Calculated properties

Task: estimate the r²SCAN+U result for the chromium niobium oxide Cr3NbO8 [No. 14].
Answer: D_calc 5.13 g/cm³ and Fermi-level density of states 0.241 per eV per atom